Simulation summary

* TaRu3 (space group Pm-3m), (111) surface, 8.9 Å thick film: DFT (PBEsol) workfunction 4.8 eV
* Sn2PtS3Se3, neutral Va_{Se} center (site 1 of 3) in a sheet, 27-atom supercell: DFT (PBE) separation of the outermost nuclei along the surface normal 3.615 angstrom, mean outward NN displacement Δr around the defect 0.110 angstrom, maximum host-atom displacement 0.586 angstrom